First-principles data

At the r²SCAN+U+rVV10 level, FeCl2 (iron dichloride) (C2/m, monoclinic) shows a linear pressure coefficient of E_g of -46.8 meV/GPa, a calculated band gap volume deformation potential of 1.04 eV, a calculated rate of change of the minimum vertical gap with the natural logarithm of volume of 1.03 eV, a slope of ln(magnetic moment) vs. ln(volume) of 0.01 and a bulk modulus of 22.2 GPa. In the lab, FeCl2 (R-3m) shows a bulk modulus of 35.3 GPa. At the r²SCAN level, Ta8Nb3 (C2/m) shows a calculated energy gap including spin-orbit interaction of 0.00 eV.